{"compound": "MnCoP", "space_group": "No. 189", "method": "revPBE", "net moment [μB/atom]": 1.0, "measured": "MnCoP (Pnma): saturation moment per atom = 1 μB (approximate)"}
{"compound": "Li2AgSn2", "space_group": "No. 141", "method": "PBE+D3", "energy of formation [eV/atom]": -0.3}
{"compound": "L10 PdAu", "space_group": "No. 123", "method": "LDA", "remark": "doubtful", "density of states within about 0.2 eV of the Fermi level [states/eV per atom]": 0.646}
{"compound": "hexagonal close-packed palladium", "system": "(10-10) face, slab thickness = 14.4 Å", "method": "revPBE", "work function [eV]": 5.0, "measured": "Pd (Fm-3m): work function = 5.1 eV (approximate value, as contact metal)"}